DFT results

We ran r²SCAN, harmonic on K4Nb6O17 [Pna21] and found that its maximum phonon frequency at Γ with the non-analytical term correction is 937 cm^-1.
We ran GGA-PBE on 1T-ZrSe2 [P-3m1] and found that its maximum phonon frequency at Γ with the non-analytical term correction is 249 cm^-1.
We ran RPBE on wurtzite ZnO [P63mc] and found that its maximum phonon frequency at Γ with the non-analytical term correction is 505 cm^-1. Measurements on ZnO (P63mc) find a zone-centre LO phonon of 590 cm⁻¹ (wurtzite, single crystal, 298 K, E1, Raman scattering).
When Nb2AlC MAX phase is calculated with revPBE (remark: the same as without the splitting, since it is a metal in revPBE), the maximum phonon frequency at Γ with the non-analytical term correction is 626 cm^-1.
When alpha-Mg is calculated with SCAN (remark: the same as without the splitting, since it has no polar mode), the maximum phonon frequency at Γ with the non-analytical term correction is 241 cm^-1.
We ran r²SCAN0 on ceria (CeO2) [Fm-3m] and found that its maximum phonon frequency at Γ with the non-analytical term correction is 605 cm^-1 and its ω_LO(q → 0) is 605 cm^-1. Measurements on it find a zone-centre LO phonon of 585 cm⁻¹ (fluorite).
We ran PBE+D3 on Ba2CuTeO6 [C2/m] and found that its maximum phonon frequency at Γ with the non-analytical term correction is 644 cm^-1.
When carobbiite (KF) is calculated with RPBE, the maximum phonon frequency at Γ with the non-analytical term correction is 281 cm^-1 and the ω_LO(q → 0) is 281 cm^-1. When it is measured, the zone-centre LO phonon is 326 cm⁻¹ (cubic).
When scheelite-type SrWO4 is calculated with r²SCAN0, the maximum phonon frequency at Γ with the non-analytical term correction is 975 cm^-1.
We ran GGA-PBEsol on monoclinic GaTe [C2/m] and found that its maximum phonon frequency at Γ with the non-analytical term correction is 278 cm^-1.
We ran r²SCAN on wakefieldite-(Nd) (NdVO4) and found that its maximum phonon frequency at Γ with the non-analytical term correction is 955 cm^-1.
We ran PBEsol, harmonic, on the crystal relaxed again in that on SbSeI [Pnma] and found that its maximum phonon frequency at Γ with the non-analytical term correction is 211 cm^-1.